Calculated properties

According to PBEsol on HSE06 geometries, a pair made of S at a substitutional site and an interstitial Cl atom (S_Si–Clᵢ) in Si (charge 0, spin 1/2, about Cs symmetry, nucleus: Si with 3 Si at 2.30 to 2.31 Å, with the most spin) has a net spin within the atom's Voronoi cell of 0.299 electrons.